At the EAM (force field) level, AlAu2Ti5 in I4/mmm (remark: without LO-TO splitting) shows a highest phonon wavenumber at q = 0 (without LO–TO splitting) of 266 cm-1.

According to DFT (PBEsol), PtTa8 in I4/mmm (remark: without LO-TO splitting) has a highest phonon wavenumber at q = 0 (without LO–TO splitting) of 184 cm-1.

At the DFT (PBEsol) level, GaCuMn in P-62m (remark: without LO-TO splitting) shows a highest phonon wavenumber at q = 0 (without LO–TO splitting) of 250 cm-1.

At the DFT (PBEsol) level, La6NSe3S2 in C2/m (remark: without LO-TO splitting) shows a highest phonon wavenumber at q = 0 (without LO–TO splitting) of 287 cm-1.

According to r2SCAN meta-GGA, Ag2Ca3Ge4 in C2/m (remark: without LO-TO splitting) has a highest phonon wavenumber at q = 0 (without LO–TO splitting) of 226 cm-1.

According to Stillinger-Weber (force field), HgCd3SeTe3 in Cm (remark: without LO-TO splitting) has a highest phonon wavenumber at q = 0 (without LO–TO splitting) of 224 cm-1.

According to rVV10, GaIn7Se8 in R3m (remark: without LO-TO splitting) has a highest phonon wavenumber at q = 0 (without LO–TO splitting) of 235 cm-1.

According to DFT (PBEsol), Y2MgSe3 in I4/mmm (remark: without LO-TO splitting) has a highest phonon wavenumber at q = 0 (without LO–TO splitting) of 244 cm-1.

At the DFT (PBEsol) level, ZrTl2Cl4Br2 in C2/m (remark: without LO-TO splitting) shows a highest phonon wavenumber at q = 0 (without LO–TO splitting) of 304 cm-1.

According to r2SCAN meta-GGA, Pt4CoFe5 in Pmmm (remark: without LO-TO splitting) has a highest phonon wavenumber at q = 0 (without LO–TO splitting) of 248 cm-1.

At the DFT (PBEsol) level, Ag2La2O5 in C2/m (remark: without LO-TO splitting) shows a highest phonon wavenumber at q = 0 (without LO–TO splitting) of 566 cm-1.

According to DFT (PBEsol), La3Ba in P4/mmm (remark: without LO-TO splitting) has a highest phonon wavenumber at q = 0 (without LO–TO splitting) of 101 cm-1.

At the DFT (PBEsol) level, LaTlSeTe in R3m (remark: without LO-TO splitting) shows a highest phonon wavenumber at q = 0 (without LO–TO splitting) of 145 cm-1.

According to MACE-MPA-0 (machine-learned potential), SnFeRuZr in F-43m (remark: without LO-TO splitting) has a highest phonon wavenumber at q = 0 (without LO–TO splitting) of 199 cm-1.

At the SevenNet-l3i5 (machine-learned potential) level, Rh4Cr3Mo in I4/mmm (remark: not the ground state; without LO-TO splitting) shows a highest phonon wavenumber at q = 0 (without LO–TO splitting) of 266 cm-1.

According to MACE-MPA-0 (machine-learned potential), Y2Sc2CSn2 in I4/mmm (remark: without LO-TO splitting) has a highest phonon wavenumber at q = 0 (without LO–TO splitting) of 449 cm-1.